compound	system	theory	remark	H-H distance in the transition state (breaking bond) [Å]	magnitude of the transition state's imaginary frequency (rigid slab) [cm-1]	net Bader charge on the adsorbate in the transition state [e]	zero-point correction to the forward barrier [eV]
H2* → 2 H* on Si-terminated NiSi2(111) with 7.8 Cl atoms per nm² preadsorbed	simulation cell of 1.15 nm² in the surface plane	rev-vdW-DF2	a stray imaginary mode, so a lower structure may lie near; DFT didn't follow the whole path	0.77	339	0.01	0.04
H2* → 2 H* on Si-terminated TaSi2(10-12) with 9.2 Cl atoms per nm² preadsorbed	simulation cell of 1.53 nm² in the surface plane	rev-vdW-DF2	the layer has a lower arrangement that the search missed; the surface itself rearranges; counts from the reactant's rearranged layer; the top may be too high, as its layer is in a higher form than the reactant's; may include a further rebuilding of the surface; the layer is metastable; getting through the layer probably has a higher barrier	1.24	737	-0.52	0.06
surface reaction H2(ad) → 2 H(ad) on Mo(321) with coadsorbed CH2CHCH2 (2.7 nm⁻²)	simulation cell of 1.11 nm² in the surface plane	rev-vdW-DF2	-	1.12	851	-0.39	-0.09
reaction H2* → 2 H* on Al-terminated RuAl(100) precovered with 7.4 CH3 per nm²	simulation cell of 1.07 nm² in the surface plane	rev-vdW-DF2	-	1.05	1201	-0.51	0.02
dissociation of adsorbed H2 into 2 H adatoms on Ir(211) at an acetylacetonate coverage of 2.2 nm⁻²	1.82 nm² cell, acac: acetylacetonate	rev-vdW-DF2	the saddle is mainly another motion than the bond's breaking	0.78	368	0.01	0.01